DFT results

## substitutional vanadium on an zirconium site in a-Cu<sub>50</sub>Zr<sub>50</sub>, average over sites
RPBE on r2SCAN geometries results
remark: the same calculation in r2SCAN missed its lab check; a learned potential made the glass; only 1 site gave a value; sites were chosen for an easy hop of the host's atom
activation energy of the vacancy hop relative to Zr's own (barrier difference less binding): 0.66 eV